{"formula": "N_O + H near the a-Al₂O₃/bixbyite-In₂O₃(001) interface", "case": "7.2 Å into the bixbyite In2O3 from interface 1", "xc": "HISS", "remark": "one site in one model; the passivant doesn't stay bonded at the defect; the same calculation in HSE06 missed its lab check", "+3/0 ionization level above the VBM of bixbyite In₂O₃ [eV]": 1.72}